Calculated properties

Ba₅Bi₂O₂ in No. 12 was studied in r2SCAN+rVV10, where its mass density equals 6.13 g/cm³, its decomposition energy ΔEd (compound minus competing phases) equals 89 meV atom⁻¹ and its cohesive energy per atom equals 4.32 eV/atom.
As measured, K2SnO3 (Pnma) has a density of 3.83 g/cm³ (X-ray density, X-ray diffraction). Within r2SCAN, K2SnO3 in Pnma is found to have a mass density of 3.88 g/cm³, a decomposition energy ΔEd (compound minus competing phases) of -22 meV atom⁻¹ and a cohesive energy per atom of 4.03 eV/atom.
When LiGaO2 (orthorhombic, point group mm2, Pna21) is measured, the density is 4.187 g/cm³ (single crystal). α-LiGaO₂ was studied in r2SCAN, where its mass density equals 5.13 g/cm³, its decomposition energy ΔEd (compound minus competing phases) equals 38 meV atom⁻¹ and its cohesive energy per atom equals 4.70 eV/atom.
Y₃ZrRh₄ in No. 123 was studied in r2SCAN, where its mass density equals 8.23 g/cm³, its decomposition energy ΔEd (compound minus competing phases) equals 8 meV atom⁻¹, its cohesive energy per atom equals 5.84 eV/atom and its density of states at the Fermi energy equals 0.50 per eV per atom.
Mg₅SeS₄ in No. 139 was studied in r2SCAN+rVV10, where its mass density equals 3.03 g/cm³, its decomposition energy ΔEd (compound minus competing phases) equals 11 meV atom⁻¹ and its cohesive energy per atom equals 4.05 eV/atom.
Within r2SCAN, Hf₃Zr₅N₈ in No. 166 is found to have a mass density of 9.64 g/cm³, a decomposition energy ΔEd (compound minus competing phases) of 41 meV atom⁻¹, a cohesive energy per atom of 7.31 eV/atom and a density of states at the Fermi energy of 0.30 per eV per atom.
Ag₂InGaS₄ in No. 82 was studied in r2SCAN+rVV10, where its mass density equals 4.83 g/cm³, its decomposition energy ΔEd (compound minus competing phases) equals 0 meV atom⁻¹ and its cohesive energy per atom equals 3.61 eV/atom.
Within r2SCAN+U+rVV10, CuC₄H₄O₄·H₂O in No. 31 is found to have a mass density of 2.35 g/cm³ and a decomposition energy ΔEd (compound minus competing phases) of 109 meV atom⁻¹.